DFT results

| compound | symmetry | method | offset of the lowest direct bandgap above the fundamental bandgap in one-shot GW before excitonic corrections [eV] |
|---|---|---|---|
| InGaTeO6 | P321, No. 150 | G0W0 from r2SCAN | 0.04 |